r2SCAN meta-GGA gives the (001) surface of epsilon-Ag3Sn (Pmmn) (ending in AgSn over 2 Ag) a change in distance of the outermost Ag atoms from the slab midplane on relaxation of -0.21 Å and a change in distance of the outermost Sn atoms from the slab midplane on relaxation of -0.04 Å.
r2SCAN+U predicts that the (100) surface of K2NaMoF6 (Fm-3m) (ending in half a plane of K2F2 over NaMoF4) has a change in distance of the outermost F atoms from the slab midplane on relaxation of 0.05 Å and a change in distance of the outermost K atoms from the slab midplane on relaxation of -0.34 Å.
r2SCAN meta-GGA gives the (112) surface of SCBO (SrCu₂(BO₃)₂) (I4/mcm) (outermost layer O (out of 3 O), subsurface B, 2 O, Cu, 2 O (out of 3 O) and Sr₂Cu₂B₂O₂) a change in distance of the outermost O atoms from the slab midplane on relaxation of -0.95 Å.
r2SCAN meta-GGA gives the (100) surface of O6 Sn2 Ti1 (P4₂/mnm) (outermost layer 3 O, subsurface TiSn₂) a change in distance of the outermost O atoms from the slab midplane on relaxation of 0.08 Å.
r2SCAN+rVV10 predicts that the (11-20) surface of ordered Hg₀.₂Cd₀.₈S (R3m) (outermost layer HgCd₄S₅, subsurface HgCd₄S₅) has a change in distance of the outermost Hg atoms from the slab midplane on relaxation of -0.49 Å and a change in distance of the outermost Cd atoms from the slab midplane on relaxation of -0.47 Å.
r2SCAN meta-GGA predicts that the (111) surface of full-Heusler Ni₂NbSn (outermost layer half a layer of Sn, subsurface Ni) has a change in distance of the outermost Sn atoms from the slab midplane on relaxation of -0.21 Å.
r2SCAN meta-GGA gives the (110) surface of Nd1 O8 Rb1 W2 (C2/c) (outermost layer O, subsurface 2 O) a change in distance of the outermost O atoms from the slab midplane on relaxation of 0.06 Å.
r2SCAN meta-GGA predicts that the (010) surface of bismuth tantalate (BiTaO₄) (Pnc2) (outermost layer O, subsurface O and BiTa) has a change in distance of the outermost O atoms from the slab midplane on relaxation of -0.25 Å.
r2SCAN meta-GGA gives the (011) surface of orthorhombic nickel germanide (Pnma) (outermost layer Ge, subsurface Ni) a change in distance of the outermost Ge atoms from the slab midplane on relaxation of -0.08 Å.
r2SCAN meta-GGA gives the (01-12) surface of Ge1 Rh3 Y2 (R-3m) (outermost layer half a layer of RhGe, subsurface Y) a change in distance of the outermost Ge atoms from the slab midplane on relaxation of -0.15 Å and a change in distance of the outermost Rh atoms from the slab midplane on relaxation of -0.20 Å.
r2SCAN meta-GGA gives the (001) surface of Bi1 Cu1 O3 (Pnma) (outermost layer half a layer of Bi₂Cu₂, subsurface O, 2 O, 2 O, O, Bi₂Cu₂ and O) a change in distance of the outermost Bi atoms from the slab midplane on relaxation of 0.04 Å and a change in distance of the outermost Cu atoms from the slab midplane on relaxation of -0.52 Å.
r2SCAN meta-GGA predicts that the (111) surface of CsCl-type ScPt (outermost layer half a layer of Pt, subsurface Sc) has a change in distance of the outermost Pt atoms from the slab midplane on relaxation of -0.42 Å.
r2SCAN meta-GGA gives the (0001) surface of Ru4 Ti3 Zn1 (R-3m) (outermost layer half a layer of Zn, subsurface Ru) a change in distance of the outermost Zn atoms from the slab midplane on relaxation of -0.06 Å.
r2SCAN+U predicts that the (010) surface of BaY2NiO5 (Immm) (ending in 2 O over BaY2NiO) has a change in distance of the outermost O atoms from the slab midplane on relaxation of -0.53 Å.
r2SCAN meta-GGA predicts that the (010) surface of Cu4 S3 Sr1 (Cmcm) (outermost layer Sr, subsurface 2 S) has a change in distance of the outermost Sr atoms from the slab midplane on relaxation of -1.08 Å.
r2SCAN meta-GGA predicts that the (010) surface of Y6RuRh5 (Cmmm) (ending in Y2Rh2 over Y2RuRh) has a change in distance of the outermost Y atoms from the slab midplane on relaxation of 0.04 Å and a change in distance of the outermost Rh atoms from the slab midplane on relaxation of -0.23 Å.
r2SCAN meta-GGA predicts that the (10-10) surface of UCuGa (P63/mmc) (ending in CuGa over 2 U) has a change in distance of the outermost Cu atoms from the slab midplane on relaxation of -0.15 Å and a change in distance of the outermost Ga atoms from the slab midplane on relaxation of -0.01 Å.
r2SCAN meta-GGA gives the (10-1) surface of La3BCCl3 (P21/m) (ending in Cl over Cl and La) a change in distance of the outermost Cl atoms from the slab midplane on relaxation of 0.10 Å.
r2SCAN meta-GGA gives the (0001) surface of Fe2Al (P-3m1) (ending in half a plane of Al over Fe) a change in distance of the outermost Al atoms from the slab midplane on relaxation of -0.12 Å.
r2SCAN meta-GGA gives the (010) surface of orthorhombic dichromium boride (outermost layer Cr, subsurface Cr₂B₂) a change in distance of the outermost Cr atoms from the slab midplane on relaxation of 0.00 Å.
r2SCAN+rVV10 predicts that the (0001) surface of 1T-titanium ditelluride (outermost layer Te, subsurface Ti) has a change in distance of the outermost Te atoms from the slab midplane on relaxation of 0.04 Å.
r2SCAN+rVV10 gives the (201) surface of In3 S2 Se2 (C2/m) (outermost layer half a layer of In, subsurface Se) a change in distance of the outermost In atoms from the slab midplane on relaxation of 0.26 Å.
r2SCAN meta-GGA predicts that the (0001) surface of Ba5 O15 Ta4 (P-3m1) (outermost layer Ba, subsurface 3 O) has a change in distance of the outermost Ba atoms from the slab midplane on relaxation of -0.24 Å.
r2SCAN meta-GGA predicts that the (001) surface of B2 Cr5 P1 (I4/mcm) (outermost layer half a layer of P, subsurface 2 Cr) has a change in distance of the outermost P atoms from the slab midplane on relaxation of 0.00 Å.
r2SCAN meta-GGA gives the (111) surface of Co2 Ge1 Li1 (Fm-3m) (outermost layer half a layer of Li, subsurface Co) a change in distance of the outermost Li atoms from the slab midplane on relaxation of 0.27 Å.
r2SCAN+rVV10 gives the (10-10) surface of Bi2 Pb2 Te5 (P-3m1) (outermost layer half a layer of Pb₂Te, subsurface BiTe₂) a change in distance of the outermost Te atoms from the slab midplane on relaxation of -0.02 Å.
r2SCAN meta-GGA predicts that the (110) surface of Ge3 O12 Sb4 (I-43d) (outermost layer O, subsurface half a layer of Sb, O and Ge) has a change in distance of the outermost O atoms from the slab midplane on relaxation of -0.29 Å.
r2SCAN meta-GGA gives the (100) surface of barium molybdate (BaMoO₄) (I4₁/amd) (outermost layer O, subsurface BaMoO₂) a change in distance of the outermost O atoms from the slab midplane on relaxation of -0.08 Å.
r2SCAN+rVV10 predicts that the (101) surface of Bi3 O2 Sr6 (I4/mmm) (outermost layer Sr, subsurface O) has a change in distance of the outermost Sr atoms from the slab midplane on relaxation of -0.01 Å.
r2SCAN meta-GGA gives the (100) surface of C1 Ga1 N5 Sr4 (P2₁/c) (outermost layer N, subsurface C) a change in distance of the outermost N atoms from the slab midplane on relaxation of -0.71 Å.
r2SCAN meta-GGA predicts that the (01-12) surface of Al2 B2 O7 Sr1 (R-3c) (outermost layer half a layer of O, subsurface half a layer of Sr, half a layer of O and B) has a change in distance of the outermost O atoms from the slab midplane on relaxation of -0.08 Å.
r2SCAN meta-GGA gives the (010) surface of Al1 In1 S5 Sr2 (Cmc2₁) (outermost layer InS, subsurface S) a change in distance of the outermost S atoms from the slab midplane on relaxation of 0.10 Å and a change in distance of the outermost In atoms from the slab midplane on relaxation of -0.45 Å.